First-principles data

crystal & system & method & remark & local s spin magnetization inside the PAW sphere [electrons] & n$_{p}$↑ − n$_{p}$↓ within the atomic PAW sphere [electrons] & spin-up minus spin-down d occupation in the atom's PAW sphere [electrons] \\
\hline
a-InGaZnO$_{4}$ at a low density of 5.53 g/cm³ & Zn atom (neighbours O at 1.85, 1.90 and 1.93 Å; nearest metal Ga at 3.01 Å; 2.41 Å from the defect) at an O vacancy with one H 2.4 Å away (charge 0; as H on metal; the missing O was bonded to 2 In and 1 Zn; the metals nearest to the vacant site are In at 1.9 Å, In at 2.3 Å, Zn at 2.4 Å, In at 3.2 Å and Zn at 3.3 Å) & r²SCAN & a learned potential made the glass; this form is never the stable one in HSE06 & 0.000 & 0.003 & 0.005 \\